Calculations on AgCa2Ga7 (P-4m2) with r2SCAN meta-GGA yield a formation energy from the elements of -0.41 eV/atom. Calculations on a neutral tellurium-site vacancy in GeTe3Tl3 (P-1) (under tellurium-rich conditions) with r2SCAN+rVV10 yield a defect formation energy of 1.07 eV. Calculations on Mg3SeTe2 (Cmc21) with r2SCAN with spin-orbit coupling yield a conduction-band-edge spin splitting calculated with r²SCAN of 0.000 meV, a linear-in-k spin-splitting parameter of the conduction band edge from r²SCAN of 0.02 eV Å, a Rashba contribution to the spin texture at the conduction band edge (r2SCAN) of 0.00 % and a valley splitting energy at the top of the valence band with the r2SCAN meta-GGA of 0.000 meV. With r2SCAN meta-GGA, we obtain for InMgRh2 (Fm-3m) (NSP calculation) a formation energy from the elements of -0.60 eV/atom. With r2SCAN meta-GGA, we obtain for a Cu3Sb4Sc3(321) slab (I-43d) (remark: may be polar) an E_surf of 1.02 J/m^2. With r2SCAN meta-GGA, we obtain for AuN4Ti5 (R-3m) an elongation of the equilibrium crystal shape of 1.02, a flatness of the equilibrium crystal habit of 1, a Wulff area fraction of the main facet family of 86.3 %, a ⟨γ⟩_Wulff of 1.50 J/m^2, an energy of formation of a 5 nm nanocrystal of -1.497 eV/atom and a Wadell sphericity of the Wulff polyhedron of 0.84. Calculations on AlCo2 (P-3m1) with r2SCAN meta-GGA yield an rms Fermi velocity of 5.77 10⁵ m/s, an unscreened plasma frequency along a of 5.82 eV, an ω_p (E ∥ b) of 5.82 eV and a plasma frequency ω_p along c of 5.51 eV. With r2SCAN+rVV10, we obtain for O6Y3Zr (R-3) a formation energy from the elements of -3.73 eV/atom. Calculations on Ag2K3 (C2/c) with r2SCAN meta-GGA yield a formation energy from the elements of 0.07 eV/atom. With an optimally tuned hybrid with spin-orbit coupling, we obtain for stannite-type Cu2S4SiZn a calculated electronic band gap of 2.78 eV. Experimentally, Cu2S4SiZn (orthorhombic, wurtzite-derived, Pmn21) has a band gap of 3.25 eV. With DD-RSH-CAM with spin-orbit coupling, we obtain for cubic AsB a calculated E_g^dir − E_g (DD-RSH-CAM) of 2.22 eV. With band alignment in G0W0 (on r2SCAN's bands), we obtain for the (0001) surface of LiBC (P63/mmc) an IP (G0W0) of 2.31 eV and an EA (G0W0) of 0.63 eV. With r2SCAN meta-GGA, we obtain for Ru3Si2Th (P6/mmm) a total magnetic moment per atom of 0.00 Bohr magnetons per atom. With r2SCAN meta-GGA, we obtain for CCr2Ge MAX phase a mean atomic volume of 11.9 Å^3/atom. Calculations on AgIn12O28V3 (P1) with r2SCAN meta-GGA yield a G-modulus of 64 GPa and an elastic modulus (E) of 168 GPa. Calculations on the (013) surface of MoPt3Si4 (Pnma) with DFT (PBEsol) yield a vacuum work function of 4.79 eV. Calculations on GeSSe (P21/c) with r2SCAN meta-GGA yield a calculated electronic band gap of 2.15 eV. With r2SCAN+rVV10, we obtain for the (110) surface of AgHg2GaS4 (Pmn21) an E_surf of 0.34 J/m^2. Calculations on a CoPd8(301) slab (I4/mmm) with r2SCAN meta-GGA yield a r2SCAN E_ads(H2S, molecular) of -0.78 eV. Calculations on AuCo2Y5 (I4/mcm) with r2SCAN meta-GGA yield a surface energy for the energetically favored orientation and termination of 0.88 J/m^2 and a work function Φ for the most stable facet and termination of 2.97 eV. Calculations on BiHgO3 (R3) with G0W0 from r2SCAN yield a calculated electronic energy gap E_g in the G0W0 approximation of 1.61 eV. With r2SCAN+rVV10, we obtain for AsCuGeS (Pca21) a total magnetic moment per atom of 0.00 Bohr magnetons per atom. Calculations on spinel CrFeO4Zn (Imma) with r2SCAN+U yield a mean atomic volume of 10.5 Å^3/atom. Calculations on a neutral copper-site vacancy in AsCuIn2S2 (I-4m2) with r2SCAN meta-GGA yield a change in total cell magnetization due to one vacancy of 0.00 μ_B. Calculations on AuK3Sn4 (Pmmn) with r2SCAN meta-GGA yield a total magnetic moment per atom of 0.00 Bohr magnetons per atom. Calculations on a C3Pb2Zr5(01-12) slab (R-3m) with r2SCAN meta-GGA yield an E_surf of 1.60 J/m^2. Calculations on a Ca2O7Sb2(110) slab (Imma) with r2SCAN+rVV10 yield a χ (semilocal DFT) of 4.45 eV and an ionisation potential from a semi-local functional of 7.23 eV. With r2SCAN meta-GGA, we obtain for a Co17Zr2(11-23) slab (R-3m) an E_surf of 2.43 J/m^2. With r2SCAN+rVV10, we obtain for As4Ga4HgS (Cm) a formation energy from the elements of -0.41 eV/atom. With r2SCAN+rVV10, we obtain for BaBiSn2 (Cm) a calculated electronic band gap of 0.00 eV. Calculations on a CGeNb3(130) slab (Cmcm) with r2SCAN meta-GGA yield a vacuum work function of 4.27 eV. Calculations on a Hf3Si4Zr2(102) slab (P41212) with r2SCAN meta-GGA yield an E_surf of 2.17 J/m^2.